Computed values

With RPBE//r2SCAN+rVV10, we obtain for the etch step (*O)SiF3 + CF3(g) → *O• + SiF3(CF3)(g) (CF3• breaking the last Si-O back bond, from the Si side; once the site has reacted with 1 HF) on non-crystalline SiO2 with 4.1 F atoms per square nanometre (bonded neighbors of one Si in the initial state: F (1.56 Å), F (1.56 Å), F (1.57 Å), O (1.60 Å), lateral cell area 1.45 nm²) (remark: r2SCAN+rVV10 missed its lab check on barriers; one patch of a glass that a learned potential made; one site of one small amorphous model; semilocal DFT tends to lower or remove radicals' barriers; the surface is metastable, as it has a lower form) an intrinsic barrier from the adsorbed state of 2.36 eV, an energy of the TS referenced to the separated reactants of 2.68 eV, an E_a,rev (from the adsorbed products) of 0.24 eV and a max_(i<j) (E_j − E_i) along the reaction path, including desorption of 2.68 eV.